Calculated properties

As measured, unstrained AgInSe2 (chalcopyrite, I-42d) has a band gap of 1.24 eV (300 K). When AgInSe2 (space group P42/m) (+1% uniaxial strain along [100], other dimensions held) is calculated with hybrid DFT (HSE06), the calculated smallest direct gap is 3.561 eV, the orientationally averaged effective hole mass (harmonic average) is 1.150 mₑ, the strain energy Es is 0.062 meV per atom and the σ (uniaxial, tension positive) is 0.076 GPa. When tetragonal Sc4CoCu3 (space group P4/mmm) is calculated with MACE-MPA-0 (machine-learned potential) (remark: without LO-TO splitting), the ω_max(Γ) is 203 cm-1. We ran DFT-PBEsol on monoclinic Ta3NbO10 (space group Cm) (+0.8% biaxial strain in the (001) plane) and found that its volume per atom is 14.0 A^3/atom. We ran DFT (r2SCAN) on trigonal GaAl2P3 (space group P3m1) (+0.8% uniaxial strain along [0001]) and found that its average lateral strain is -0.153 %. When Ba3SrNi4O8 (space group Imm2) (+0.5% uniaxial strain along [001]) is calculated with rigid-ion Morse (force field) (remark: doubtful: it relaxed to a cell whose proportions differ from the given one's by over 8%), the volume per atom is 16.8 A^3/atom. We ran B3PW91 on rhombohedral Na2InBiI6 (space group R3) (-1% biaxial strain in the (0001) plane) and found that its calculated smallest direct gap is 2.625 eV. We ran hybrid DFT (HSE06) on hexagonal IrNi5 (space group P-62m) (-1.5% biaxial strain in the (0001) plane) and found that its calculated VBM–CBM gap is 0.00 eV. We ran MACE-MPA-0 (machine-learned potential) on hexagonal Co2Al (space group P63/mmc) and found that its K0 is 189 GPa.